| compound | symmetry | theory | computed energy band gap [eV] |
|---|---|---|---|
| TlAg3O3 | R-3c | r²SCAN | 0.00 |
| tetragonal SrBeF4 (strontium tetrafluoroberyllate) | I4_1/amd | r2SCAN0 | 11.16 |
| rhombohedral IrLuF6 | R-3 | GGA-PBE | 2.17 |
| monoclinic GaZnCuSe3 | Cc | HSE | 1.28 |